DFT results

| compound | system | functional | remark | built-in voltage (top electron barrier minus bottom, at zero displacement field) [V] |
|---|---|---|---|---|
| short-circuited W(110)/Pca2_1-Hf₀.₅Zr₀.₅O₂(001)/W(110) heterostructure | 8 cation planes thick, ordered alloy, bcc W strained to fit the film, abrupt single-domain model, polarization counted from cubic fluorite, with 1/2 O removed for each outermost cation at its top interface | TASK on r2SCAN+rVV10 geometries | not checked against measurements; such voltages were far off in lab checks, mostly with the wrong sign | -0.44 |
| a shorted capacitor of polar (Pca21) Hf0.5Zr0.5O2 (111) between Ru(0001) electrodes | 6 cation planes thick, ordered alloy, hcp Ru strained to fit the film, abrupt single-domain model, polarization counted from cubic fluorite, with Y in place of all the outermost cations and 1/2 O removed for each outermost cation at its top interface | PBEsol on r2SCAN+rVV10 geometries | not checked against measurements; such voltages were far off in lab checks, mostly with the wrong sign | 0.42 |
| short-circuited Mo(110)/Pca2_1-Hf₀.₅Zr₀.₅O₂(001)/Mo(110) heterostructure | 8 cation planes thick, ordered alloy, bcc Mo strained to fit the film, abrupt single-domain model, polarization counted from cubic fluorite, with 1/2 O removed and 1/2 F added for each outermost cation at its top interface | LDA on r2SCAN+rVV10 geometries | not checked against measurements; such voltages were far off in lab checks, mostly with the wrong sign | -0.02 |